Computed values

formula & space group & system & method & DOS within ~0.2 eV of E$_{F}$ [states/eV per atom] \\
\hline
Pb3SiO & Pm-3m & - & hybrid DFT (HSE06) & 0.157 \\
LuNi4Ga2Al & R-3m & +1% biaxial strain in the (10-10) plane & WC & 0.477 \\